At the PET-OMAD-S (machine-learned potential) level, MoAlN2 [#123] shows an energy of formation of -0.63 eV per atom.